Simulation summary

rev-vdW-DF2//r2SCAN+rVV10 predicts that the reaction SiHCl3(g) → SiCl3* + H* (dissociative adsorption) at neighbouring atoms of two dimers in one row (bare Si and bare Si) on clean Si(001)-2×1 (2.36 nm² cell) (remark: r2SCAN+rVV10 missed its lab check on barriers; the path was followed in a higher electronic state) has an activation barrier (from the adsorbed state) of 0.23 eV, a transition-state energy (relative to the separated reactants) of -0.17 eV, a reverse barrier of 1.85 eV and an overall barrier (largest rise from any state to a later one) of 0.23 eV. RPBE//r2SCAN+rVV10 predicts that the reaction O-SiMe3* + BCl3 → O-BCl2* + SiMe3Cl (inhibitor's displacement; following O-H* + SiMe3(NMe2) → O-SiMe3* + HNMe2; the grafted Si is bonded to one O of the surface) on α-cristobalite SiO2(101) with 4.9 single silanols per nm² (1.63 nm² cell) (remark: not checked against measurements) has an activation barrier (from the adsorbed state) of 2.29 eV, a transition-state energy (relative to the separated reactants) of 2.65 eV, a reverse barrier (from the adsorbed products) of 2.79 eV and an overall barrier (largest rise from any state to a later one, desorption included) of 2.65 eV. HSE06-D3(BJ)//r2SCAN+rVV10 gives the reaction O-[C3H9Si]* + Hf(OtBu)4 → O-Hf(OtBu)3* + [C3H9Si]OtBu (Hf(OtBu)4 = tetrakis(tert-butoxo)hafnium) at a full inhibitor layer of (dimethylamino)trimethylsilane (bound by SiMe3(NMe2) + H* → SiC3H9* + C2H7N; 2.5 per nm²), less one molecule per cell, on OH-terminated amorphous HfO2 (6.7 OH nm⁻²) (cell footprint 1.19 nm²) (remark: not checked against measurements; an unconfirmed saddle; crowded by its periodic images; one patch of a glass that a learned potential made) an activation barrier (from the adsorbed state) of 2.10 eV. ωB97M-V//r2SCAN+rVV10 gives the etch step (*Ge)GeF3 + HF(g) + H2O(g) → *GeH + GeF4(g) + H2O(g) (HF breaking the last Ge-Ge back bond, with H2O as the proton's relay; once the site has reacted with 2 HF) on Si0.5Ge0.5(100)-(2×1), with one H on each dimer atom (1.22 nm² cell) (remark: r2SCAN+rVV10 missed its lab check on barriers; one random arrangement of the alloy) an activation barrier (from the adsorbed state) of 2.46 eV, a transition-state energy (relative to the separated reactants) of 1.52 eV and a reverse barrier (from the adsorbed products) of 1.12 eV.